clean GaN(10-10), reaction NH2N(CH3)2(g) → NH2* + N(CH3)2* (dissociative adsorption; NH2 goes to the N atom and N(CH3)2 to the Ga atom) at two top atoms that surface each other across a trough (bare Ga and bare N), 1.32 nm² cell by r2SCAN+rVV10 → bond distance of the new N-N bond in the product state 1.50 angstrom, N–Ga distance for the bond formed in the reaction, in the product 1.90 angstrom